First-principles data

r2SCAN+SOC gives Sr9Al8SnSi18 [P1] (middle pair) (remark: doubtful: it includes the strain energy of another functional's geometry) an interaction energy of the pair (negative for attraction) of 0.137 eV.
r2SCAN meta-GGA predicts that a (10-10) slab of lead cadmium selenide (PbCdSe2) [P63mc] (7.3 Å slab) has a surface energy of 0.16 J/m².
DFT (PBEsol) gives the (001) surface of Mn3Co2 [C2/c] (5.8 Å film) (remark: doubtful) a work function of 4.61 eV.
HSE06 hybrid DFT gives Cs2HfCl5I [I4mm] a hole mass (harmonic mean over directions) of 1.113 m_e.
optB86b-vdW gives a sheet of CaZnAsCl [R-3m] (2 layers) a hole mass (harmonic mean over directions) of 0.212 m_e.
DFT (PBEsol) predicts that yttrium manganese sulfide (Y3Mn3S8) [R-3m] (remark: not the ground state) has a density of states within about 0.4 eV of the Fermi level of 0.190 states/eV per atom, a spin polarisation near the Fermi level of 75.91 % and a largest spin moment on one atom of 4.105 μB.
MACE-MPA-0 (machine-learned potential) gives Mg substituting for Sn in La6SnBi [P4/mmm] (1 in 4) a substitution energy of 2.09 eV.
DFT (PBEsol) predicts that a neutral Pd-on-Br antisite defect (site 2 of 2) in barium platinum palladium bromide (Ba4PtPdBr2) [P2/m] (periodic cell with 32 atoms) has a density of states within about 0.4 eV of the Fermi level of 0.485 states/eV per atom.